r2SCAN+rVV10 with HSE06 band edges predicts that Hf on B's site in h-BN (P63/mmc) (with the pure elements as reservoirs) (remark: not converged with the cell's size; not checked against measurements) has a formation energy with Fermi level in mid gap of 3.36 eV and a most stable charge with Fermi level in mid gap of 1 e.
r2SCAN+rVV10 with HSE06 band edges predicts that Zr on Zn's site in ZnTe (F-43m) (with the pure elements as reservoirs) (remark: not checked against measurements) has a formation energy with Fermi level in mid gap of 0.98 eV and a most stable charge with Fermi level in mid gap of 1 e.
r2SCAN with HSE06 band edges gives Sc at the Ga position in alpha-Ga2O3 (with the pure elements as reservoirs) (remark: not checked against measurements) a formation energy with Fermi level in mid gap of -3.99 eV and a most stable charge with Fermi level in mid gap of 0.00 e.
r2SCAN with HSE06 band edges predicts that interstitial H in diamond cubic Si (Fd-3m) (with the pure elements as reservoirs) (remark: not checked against measurements) has a formation energy with Fermi level in mid gap of 1.39 eV and a most stable charge with Fermi level in mid gap of 1 e.
HSE gives Re on Zr's site in ZrO2 (Pca21) (with the pure elements as reservoirs) (remark: a hybrid suits this metal reservoir poorly; not checked against measurements) a formation energy with Fermi level in mid gap of 7.42 eV, a most stable charge with Fermi level in mid gap of 1 e, a formation energy with Fermi level at valence band top (charge +3) of 0.73 eV, a formation energy with Fermi level at valence band top (charge +2) of 2.69 eV, a formation energy with Fermi level at valence band top (charge +1) of 4.66 eV and a formation energy with Fermi level at valence band top (charge 0) of 7.62 eV.
HSE gives N at the Se position in α-GeSe (with the pure elements as reservoirs) (remark: not checked against measurements) a formation energy with Fermi level in mid gap of 1.56 eV, a most stable charge with Fermi level in mid gap of -1 e, a formation energy with Fermi level at valence band top (charge +1) of 1.99 eV and a formation energy with Fermi level at valence band top (charge -1) of 2.24 eV.
rev-vdW-DF2 with HSE06 band edges gives the Fe interstitial in zinc-blende GeSi (with the pure elements as reservoirs) (remark: a lower state may be missing; not checked against measurements) a formation energy with Fermi level in mid gap of 1.81 eV and a most stable charge with Fermi level in mid gap of 0.00 e.
HSE gives Pt at the Ti position in rutile (TiO2) (with the pure elements as reservoirs) (remark: a hybrid suits this metal reservoir poorly; not checked against measurements) a formation energy with Fermi level in mid gap of 8.10 eV, a most stable charge with Fermi level in mid gap of 0.00 e, a formation energy with Fermi level at valence band top (charge +2) of 6.98 eV, a formation energy with Fermi level at valence band top (charge +1) of 7.42 eV, a formation energy with Fermi level at valence band top (charge 0) of 8.10 eV and a formation energy with Fermi level at valence band top (charge -1) of 11.03 eV.
HSE predicts that Hf on Zn's site in ZnInGaO4 (R3m) (with the pure elements as reservoirs) (remark: a hybrid suits this metal reservoir poorly; not checked against measurements) has a formation energy with Fermi level in mid gap of -6.61 eV, a most stable charge with Fermi level in mid gap of 2 e and a formation energy with Fermi level at valence band top (charge +2) of -9.65 eV.
rev-vdW-DF2 with HSE06 band edges gives Mn at the Y position in monoclinic Al3YN4 (Cm) (an ordered alloy, with the pure elements as reservoirs) (remark: not checked against measurements) a formation energy with Fermi level in mid gap of 1.61 eV and a most stable charge with Fermi level in mid gap of 1 e.
HSE predicts that Gd at the Al position in wurtzite AlN (with the pure elements as reservoirs) (remark: the guest's 4f shell is frozen; not checked against measurements) has a formation energy with Fermi level in mid gap of 1.95 eV, a most stable charge with Fermi level in mid gap of 0.00 e, a formation energy with Fermi level at valence band top (charge +1) of 1.72 eV and a formation energy with Fermi level at valence band top (charge 0) of 1.95 eV.
HSE gives the Ar interstitial in cubic Y2O3 (with the pure elements as reservoirs) (remark: a lower state may be missing; not checked against measurements) a formation energy with Fermi level in mid gap of 4.41 eV, a most stable charge with Fermi level in mid gap of 0.00 e and a formation energy with Fermi level at valence band top (charge 0) of 4.41 eV.